First-principles data

We ran r2SCAN+rVV10 on the band of the antisymmetric Ge-H stretch of GeH3 bonded to Ge (4 modes per cell) at the reacting site after the step Ge2H6(g) → GeH3* + GeH3* (at neighbouring atoms of two dimers in one row (bare Ge and bare Ge)) on Si(001)-(2×1):H surface (termination intact outside the sites involved) (2.4 nm² per periodic cell) (remark: not checked against measurements; this method's intensities are noisy on Si and Ge, and weak ones by twofold or more; the product may have lower forms) and found that its out-of-plane IR intensity per cell is 28 km/mol.
We ran r2SCAN+rVV10 on the band of the bend of OH bonded to Si (mixed with the motion of the slab's own bonds; the higher in wavenumber of 2 such; 2 modes per cell) at the reacting site before the step O-H* + SiMe3Cl → O-SiMe2Cl* + CH4 on α-cristobalite SiO2(101) with 4.9 single silanols per nm² (1.6 nm² cell) (remark: not checked against measurements) and found that its out-of-plane IR intensity per cell is 11 km/mol.